We ran HSE06 (relaxed in HSE06) + transition-state theory with r²SCAN prefactors on an O vacancy in amorphous In2O3 (mean over samples) (remark: a learned potential made the glass; not checked against measurements; some of HISS's saddles weren't converged) and found that its log10 of the defect diffusion coefficient in cm²/s at 100 °C, with the Fermi level at the CBM and trapping at charge 0 is -17.3 and its log10 of the defect diffusion coefficient in cm²/s at 200 °C, with the Fermi level at the CBM and trapping at charge 0 is -13.8.
When oxygen vacancy (V_O) in amorphous indium gallium zinc oxide with In:Ga:Zn = 10:1:1 (realization no. 7 of the 177-atom cell) is calculated with DD-PBE0 + transition-state theory with r²SCAN prefactors (remark: a learned potential made the glass; not checked against measurements; corrected for the glass's own relaxation), the log10 of the defect diffusion coefficient in cm²/s at 200 °C, with the Fermi level at the CBM and trapping at charge 0 is -14.5.
We ran r²SCAN + transition-state theory on interstitial hydrogen in amorphous indium gallium zinc oxide (In:Ga:Zn = 2:2:1) (realization no. 7 of the 168-atom cell) (remark: a learned potential made the glass; the activation energy is too high, to judge by measurements) and found that its log10 diffusion coefficient (cm²/s) of the defect with charge +1 at T = 100 °C is -15.5, its log10 diffusion coefficient (cm²/s) of the defect with charge +1 at T = 200 °C is -12.6, its log10 diffusion coefficient (cm²/s) of the defect with charge +1 at T = 300 °C is -10.7 and its log10 diffusion coefficient (cm²/s) of the defect with charge +1 at T = 400 °C is -9.3.
When interstitial hydrogen in amorphous indium gallium zinc oxide (In:Ga:Zn = 1:1:4) (realization no. 2 of the 156-atom cell) is calculated with HSE06 (relaxed in HSE06) + transition-state theory with r²SCAN prefactors (remark: a learned potential made the glass; the activation energy is too high, to judge by measurements), the log10 diffusion coefficient (cm²/s) of the defect with charge +1 at T = 100 °C is -18.0, the log10 diffusion coefficient (cm²/s) of the defect with charge +1 at T = 200 °C is -14.4, the log10 diffusion coefficient (cm²/s) of the defect with charge +1 at T = 300 °C is -12.0 and the log10 diffusion coefficient (cm²/s) of the defect with charge +1 at T = 400 °C is -10.4.